Calculated properties

Q: What does r2SCAN-D4//ωB97X-D3(BJ) give for gaseous HfCl2(NH3) (name: amminedichlorohafnium)?
A: The triplet energy relative to the singlet (without ZPE) is 0.13 eV.